Computed values

CH4N2Se (P21212) was studied in rVV10, where its average volume per atom equals 11.8 Å³/atom. Ta2Au3 (I4/mmm) was studied in r2SCAN, where its average volume per atom equals 17.4 Å³/atom. Within PBEsol, Sc₂ZnGeN₄ (I4̄2m, tetragonal) is found to have an average volume per atom of 12.8 Å³/atom. Within SG4, GaInNa₂Te₄ (Fmm2, orthorhombic) is found to have an average volume per atom of 35.7 Å³/atom.